First-principles data

| Formula | Case | Method | Remark | Total energy difference with respect to the wurtzite phase [meV per formula unit] |
|---|---|---|---|---|
| layered hexagonal (held flat) Al0.75Sc0.25N with Si on 18.8% of the cation sites and compensating vacancies on 6.25% of the cation sites | stress-free, one quasi-random Al24Sc12Si9N48 cell | LDA | not checked against measurements | 84.2 |